Simulation summary

PBEsol run on diffusion of the pair of substitutional B and a vacancy on Si sites along the (112)[1-10] symmetric tilt grain boundary in C11b MoSi2 (remark: not checked against measurements) finished: segregation energy relative to the same defect in bulk MoSi₂ (negative = favourable) = -3.24 eV